1. Pd (Fm-3m), Ar at a vacancy trap site, Ar next to 12 Pd: r2SCAN (remark: run without spin, though r2SCAN would give the crystal moments) vibrational energy ħω of Ar in the fixed host (lowest of three modes) 24 meV, vibrational energy ħω of Ar in the fixed host (middle of three modes) 24 meV, vibrational energy ħω of Ar in the fixed host (highest of three modes) 24 meV